Formula	Symmetry	System	Functional	Remark	Result
CsRb3N6I2	No. 75	-	hybrid DFT (HSE06)	-	formation enthalpy -0.63 eV per atom
In2AlAs3	No. 20	-	DFT-PBEsol	without LO-TO splitting	ω_max(Γ) 344 cm⁻¹
MgCd4Te5	No. 119	-2% biaxial strain in the (001) plane	DFT (r2SCAN)	-	E_strain 3.570 meV/atom; mean in-plane stress (negative in compression) -0.835 GPa
TiZn3Ga3	No. 166	-	PET-MAD-S 1.6 (machine-learned potential)	-	formation enthalpy -0.20 eV per atom